First-principles data

[rev-vdW-DF2] reaction Hf(CpH)Cl* → Hf(CpH)* + Cl* on Hf/N-terminated HfN(100) (remark: this method missed its lab check): activation barrier relative to the adsorbed reactant = 0.91 eV
[DFT-r2SCAN] Ca-Zr co-doped wurtzite AlN with 16.7% Ca and 16.7% Zr on the cation sites, Al32Ca8Zr8N48 SQS (one configuration), (0001) film strained biaxially by -2%, homogeneous +P to -P or reverse switching through the layered hexagonal structure (remark: not checked against measurements): energy barrier for polarization reversal = 429.5 meV per formula unit, energy offset of the reversed-polarization state from the starting state, without dopant migration = -14.7 meV per formula unit, ½ΔP on switching, c-axis component = 122.4 μC/cm²
[DFT-HSE06] interstitial oxygen near the 4H-SiC(1-100)/SiO2 interface, bonded to 1 C + 1 Si at q = 0 and to 4 Si at q = -2, 4H-SiC, 5.5 Å from interface 2 (remark: one site in one model; its depth differs with its charge; this method missed its lab check): 0/-2 CTL referenced to the 4H-SiC VBM = 2.54 eV, 0/-2 charge-transition level with respect to the 4H-SiC CBM, positive below it = 0.59 eV, Et − Ev (0/-2), a-SiO2 = 5.03 eV, separation between the amorphous SiO2 conduction-band edge and the 0/-2 trap level, EC − Et = 2.44 eV
[DD-PBE0] chlorine substituting for oxygen in amorphous gallium zinc oxide with Ga:Zn = 5:1, O position with first-shell Ga at 1.85, 1.85, 1.89 Å in the undefected host, EF at the CB minimum, (1/2)Cl2 and (1/2)O2 as energy references (remark: a learned potential made the glass; not checked against measurements; one site in one model; the ion has left its site, so it's more like an interstitial near a neutral vacancy): formation energy in charge state -1 = 2.65 eV
[DFT-HSE06] α-quartz germanium oxide, P-N pair (P_Ge–N_O), ground-state configuration in each charge state (remark: the pair may not be bound; the supercell may bias an open shell's anisotropy; not checked against measurements): minimum eigenvalue of the elastic dipole tensor P(q = +1), electron chemical potential at the VBM (positive for a defect that expands the host) = -3.5 eV, elastic dipole P_mid (intermediate eigenvalue, positive for outward expansion of the crystal), charge +1, EF = VBM = -2.4 eV, P_max(q = +1, EF = E_VBM), largest eigenvalue of the elastic dipole tensor (positive = expansion) = -1.1 eV
[r²SCAN+rVV10] initially bare Rh(100), after adsorbing 3.5 N per nm², 1.15 nm² cell (remark: its electronic state is in doubt; this method missed its lab check on level shifts): Φ = 5.38 eV, work function change relative to the unmodified surface = 0.17 eV
[r²SCAN+rVV10] a-Al2O3 functionalized with OH at 7.2 groups/nm², C atom (in C12H33N4Zr; bonded to 3 H and C; C-C 1.52 Å; one of 3 alike) of reacted Zr(NEtMe)4 (turned into C12H33N4Zr (with H from the slab, on O)), areal coverage of 0.45 per square nanometer (remark: one small patch, and a learned potential made the glass; the surface is metastable, as it has a lower form; other products may be lower): r(C-H) = 1.09 Å, vertical position with respect to the top non-H surface atom prior to adsorption = 3.3 Å
[harmonic transition-state theory on r²SCAN+rVV10//rev-vdW-DF2] Ta(CH3)3Cl2* + H* → Ta(CH3)2Cl2* + CH4* on TaSi2(10-12) (Si termination, precovered with 13.8 H per nm²), in-plane cell area 1.53 nm² (remark: the same calculation in rev-vdW-DF2 missed its lab check on clean surfaces' barriers; the surface itself rearranges; the layer rearranges into a higher form than its reference, and a lower one may exist; may be too fast, as any rise to the separated fragments isn't counted): log10 of the forward reaction rate per site in s⁻¹ at unit coverages and 200 °C = -1.2, log10 of the forward reaction rate per site in s⁻¹ at unit coverages and 300 °C = 1.1, log10 of the forward reaction rate per site in s⁻¹ at unit coverages and 400 °C = 2.7